With PBEsol, we obtain for tetragonal Au10ZnAgSb2 [I4/mmm] a DOS within ~0.4 eV of E_F of 0.395 states/eV per atom and an energy of mixing ΔE_mix (reference states: Au5AgSb and Au5ZnSb, both in space group P4/mmm) of 2.726 meV/atom. Calculations on neutral Si on the In site (SiIn) in hexagonal Nb4InSiC2 [P-6m2] (periodic cell with 32 atoms) with HSE06 yield a DOS within ~0.4 eV of E_F of 0.346 states/eV per atom. Calculations on CaYPd4Al2 [P-6m2] with HSE06 yield a DOS within ~0.4 eV of E_F of 0.418 states/eV per atom. Calculations on Cd on the Zn site (CdZn) (12-fold site) in monoclinic Sc2Cu2Zn3 [C2/m] (substituted fraction x = 1/12) with HSE03 yield a DOS within ~0.4 eV of E_F of 0.489 states/eV per atom. With r2SCAN, we obtain for Ag on the Mg site (AgMg) in rhombohedral Ca4MgIn3 [R-3m] (substituted fraction x = 1/4) a DOS within ~0.4 eV of E_F of 0.475 states/eV per atom. With r2SCAN, we obtain for Zr6RuTeSe [P-6] a DOS within ~0.4 eV of E_F of 0.737 states/eV per atom, a Hill shear modulus of 59.18 GPa, a Hill-averaged Young's modulus of 153.1 GPa, an energy of mixing ΔE_mix (reference states: Zr6RuTe2 and Zr6RuSe2, both in space group P-62m) of -0.255 meV/atom, an isotropic Poisson ratio (VRH) of 0.293 and an aggregate compressional wave velocity V_P of 5.164 km s⁻¹. Calculations on Si on the C site (SiC) in tetragonal HfZr2CN2 [I4/mmm] (substituted fraction x = 1/5) with rev-vdW-DF2 yield a DOS within ~0.4 eV of E_F of 0.282 states/eV per atom. With WC, we obtain for Hf9BiSi5 [C2/m] (far pair) a DOS within ~0.4 eV of E_F of 0.633 states/eV per atom. With PBEsol, we obtain for Ta substituting for Sr in SrLaCu2As2 [P-3m1] (1 in 4) a DOS within ~0.4 eV of E_F of 0.502 states/eV per atom. Calculations on a neutral Ag-on-In antisite in Ag9In2Ga [P4/mmm] (24-atom cell) with r2SCAN yield a DOS within ~0.4 eV of E_F of 0.299 states/eV per atom. Calculations on a two-dimensional (2D) nanosheet of HfTiV2Se8 with HSE06 yield a DOS within ~0.4 eV of E_F of 0.211 states/eV per atom, a spin polarization near the Fermi level of 51.07 % and a maximum site-projected spin moment of 1.557 μ_B. With r2SCAN, we obtain for monoclinic Sc2Co2RhSn2 [Cm] a DOS within ~0.4 eV of E_F of 0.586 states/eV per atom and an energy of mixing ΔE_mix (reference states: Sc2Rh3Sn2 and Sc2Co3Sn2, both in space group R3m) of 13.13 meV/atom. Calculations on Ga on the Au site (GaAu) (site 3 of 4) in tetragonal PdAu9Ag2 [P4/mmm] (substituted fraction x = 1/36) with PBEsol yield a DOS within ~0.4 eV of E_F of 0.292 states/eV per atom. With r2SCAN, we obtain for a neutral Mg vacancy (VMg) (next to 4 Ag and 4 Mg) in cubic Mg2LaAg [F-43m] (periodic cell with 64 atoms) a DOS within ~0.4 eV of E_F of 0.610 states/eV per atom. Calculations on Sn substituting for As in CaPd2PAs [I4mm] (1 in 9) with r2SCAN+SOC yield a DOS within ~0.4 eV of E_F of 0.393 states/eV per atom. With r2SCAN, we obtain for Hf2InAl [P4/mmm] a DOS within ~0.4 eV of E_F of 0.600 states/eV per atom, a Hill shear modulus of 58.68 GPa, a Hill-averaged Young's modulus of 149.8 GPa, a c11 of 199.4 GPa, a c12 of 71.75 GPa and a c13 of 71.28 GPa.